First-principles data

formula; symmetry; system; method; remark; result
[Ni(C₃H₄N₂)₂(H₂O)₄]²⁺(aq) ⇌ [Ni(C₃H₄N₂)₂(OH)(H₂O)₃]⁺(aq) + H⁺(aq); -; ligand, in any protonation state: imidazole; PBE0-D3(BJ)/SMD//B3LYP-D4 with no outer waters and a literature proton hydration energy; "the same calculation in ωB97M-V/SMD missed its lab check; the method's mean absolute error on like measurements is 4.1 log units"; pK_a at 25 °C 13.9
Mo(C₆H₆)₂ on unpassivated RuO₂(110); -; coverage 0.85 per nm², intact; vdW-DF2; "the same calculation in r2SCAN+rVV10 missed its lab check; partly dissociated, with a bond stretched by over 18%; at best metastable, as a reacted form is lower in r2SCAN+rVV10"; adsorption energy E_ads (negative = exothermic) -3.83 eV
O vacancy near the interface of a SiO₂ layer on the polar faces of Al₀.₂₅Ga₀.₇₅N; -; 1.0 Å into the amorphous SiO2 from interface 1, the metal face, (0001), of Al0.25Ga0.75N against SiO2, total charge +2, reaction: H in the O vacancy + H on a nearby anion → the vacancy + H2; HISS + transition-state theory with a kT/h prefactor; "one path at one site in one model; the H2 is bound to the site; not checked against measurements"; "log10 kf (kf in s⁻¹, ZPE-corrected) at 125 °C 1.7; log10 kf (kf in s⁻¹, ZPE-corrected) at 400 °C 6.5"
Ge:Mg (Fd-3m, [Mg] = 3.4×10²⁰ cm⁻³, 0.781% of Ge sites); -; periodic array of neutral dopants, at the undoped r2SCAN lattice, conduction band edge taken at L; r²SCAN; not checked against measurements; difference in Fermi level depth in the valence band (with SOC minus without, undoped host, rigid bands, equal hole count) 0.091 eV
V_O with added N near the a-HfO₂/a-InGa₃Zn₂O₈ interface; -; 0.2 Å into the amorphous HfO2 from interface 1; r²SCAN; "one site in one model; includes a wider rearrangement of the stack; a lower structure may be missing; not checked against measurements"; energy released on binding a free N atom, with the Fermi level at the valence-band maximum of amorphous InGa₃Zn₂O₈ 7.30 eV
iridium; Fm3̄m; cleavage fracture on a (111) plane decorated with Cu_Ir substitutional defects, 3.91 Cu per nm² or 1 per 4 primitive cells of the plane, neutral cell, cut between atomic planes 2.22 Å apart; RPBE on rescaled r²SCAN geometries; the same calculation in r2SCAN missed its lab check; "relaxed ΔW_sep per Cu atom (bulk-to-surface E_seg, negative if embrittling) -0.24 eV; relative change in relaxed work of separation with respect to the pure crystal -3.6 %"
monoclinic HfO2; P21/c; Sc on Hf's site next to interstitial H, in its lowest form at each charge; HSE06; not checked against measurements; "ε(+/0) − Ev 0.35 eV; dε(+1/0)/dP, referenced to the VBM -7 meV/GPa; linear pressure coefficient of E_CBM − ε(+1/0) 7 meV/GPa"
Ni interstitial in a-HfAl₂O₅; -; mean over cells' lowest sites; HSE06 on r²SCAN geometries; "not checked against measurements; a learned potential made the glass"; "ε(3+/2+) − Ev 0.65 eV; ε(2+/+) − Ev 3.41 eV; ε(+/0) − Ev 4.34 eV; ε(0/-) − Ev 4.51 eV"
ordered Hf₀.₅Zr₀.₅O₂; Pc; N–Ga defect pair (N_O–Ga_Hf), polar orthorhombic phase, Hf and Zr in alternate (001) planes, charge +3, at a 3-fold site of O, C1 symmetry; RPBE at r²SCAN's lattice; further local modes may be missing; length of the shortest N–O bond at the defect center 1.322 Å
amorphous In-Ga oxide (In:Ga = 1:1); -; "In atom (bonded to 5 O; 3.62 Å from the defect) at interstitial H (charge +1; as a hydroxyl; nearest metals Ga at 2.5 Å, In at 2.6 Å, Ga at 2.6 Å, Ga at 2.7 Å and In at 2.8 Å)"; LAK on r²SCAN geometries; "such values missed their lab check, which had only other elements; a learned potential made the glass; includes a lasting rearrangement of the glass"; nuclear quadrupole interaction constant C_Q(¹¹⁵In) 172 MHz
hydroxylated low-cristobalite SiO₂(101) with 4.9 non-geminal silanols per nm²; -; etch step (*O)3Si(OH) + HF(g) + NH3(g) → (*O)2SiF(OH) + *OH + NH3(g) (HF breaking the Si-O back bond, with NH3 as the proton's relay), 1.63 nm² cell; ωB97M-V//r²SCAN+rVV10; "r2SCAN+rVV10 missed its lab check on barriers; a barrierless path may exist; a higher saddle may lie on the way; the product is barely a minimum; the saddle covers only a later part of the step; the saddle covers only part of the step"; energy barrier of the back reaction from the adsorbed products 0.01 eV
a-Al₂O₃ (7.2 OH/nm²); -; "C atom (in C12H33N4Zr; bonded to 3 H and C; C-C 1.51 Å) of reacted Zr(NEtMe)4 (turned into C12H33N4Zr (with H from the slab, on O)), coverage 0.45 per nm²"; r²SCAN+rVV10; "one small patch, and a learned potential made the glass; the surface is metastable, as it has a lower form; other products may be lower"; "carbon–hydrogen bond length 1.09 Å; height relative to the topmost heavy atom of the surface before adsorption 1.1 Å"
Al₃Os₂; I4/mmm; freestanding [100]-oriented nanowire, 1.5 nm in diameter,, 40 atoms per repeat, as Al24Os16; r²SCAN; "not checked against measurements; magnetic here, unlike the bulk, perhaps spuriously"; "E − E_bulk per atom at 0 K 0.549 eV per atom; (E − E_bulk)/A at 0 K (A the nominal surface area) 2.41 J m⁻²"
a single Au adatom on Os(0001); -; -; transition-state theory on r²SCAN+rVV10; this method missed its lab check on barriers; "surface-diffusion hop rate per path, lowest-barrier direction, 25 °C 6.7e+09 s⁻¹; surface-diffusion hop rate per path, lowest-barrier direction, 100 °C 1.9e+10 s⁻¹"
amorphous 5:1:3 indium-gallium-zinc oxide; -; "O atom (bonded to 3 In and 1 Ga; 3.17 Å from the defect) at an O vacancy holding two H (charge +2; as one H on metal and a hydroxyl; the missing O was bonded to 2 In and 2 Zn; nearest metals In at 1.9 Å, Zn at 2.1 Å, Zn at 2.2 Å, In at 2.6 Å and Zn at 3.7 Å)"; r²SCAN; "such values missed their lab check; a learned potential made the glass"; "oxygen-17 quadrupolar coupling C_Q -1.35 MHz; electric-field-gradient (EFG) asymmetry η 0.77"
clean Si(100)-p(2×2) with buckled dimers; -; band of the Si-Cl stretch of Cl bonded to Si (one mode per cell) at the reacting site after the step MoO2Cl2 → MoO2Cl* + Cl*, 1.2 nm² cell; rev-vdW-DF2; the product may have lower forms; vibrational frequency in the harmonic approximation 508 cm-1